[r2SCAN+rVV10] TlPbOI (C2/m): bulk modulus = 23 GPa
[r2SCAN meta-GGA] LiMn₂CuAs₂ (P4/nmm): bulk modulus = 63 GPa
[r2SCAN meta-GGA] Li₂NiMo₃N₆ (P6₃22): bulk modulus = 202 GPa
[r2SCAN meta-GGA] Ag₂ZnI₄ (I4̄): bulk modulus = 17 GPa
[r2SCAN meta-GGA] Al₇O₂F₁₇ (C2/c): bulk modulus = 45 GPa
[r2SCAN meta-GGA] Cu₂NiSiS₄ (Fmm2): bulk modulus = 87 GPa
[r2SCAN+U] Cu₃TiO₄ (C2/m): bulk modulus = 109 GPa
[r2SCAN meta-GGA] AlWO₄ (C2/m): bulk modulus = 266 GPa